Calculated properties

cubic Laves phase ScIr2, platinum substituting for iridium, doped with 25% platinum by DFT (PBE) -> lattice constant a 7.428 Å, mean distance from the doped site to its 6 nearest neighbours 2.625 Å, change in volume per atom 0.979 %
Ga4Al2P3As3 (P3m1), silicon substituting for phosphorus (site 3 of 3), 1/9 substitution by DFT (r2SCAN) -> lattice constant a 3.920 Å, lattice constant c 19.52 Å, mean distance from the doped site to its 4 nearest neighbours 2.407 Å, change in volume per atom 0.473 %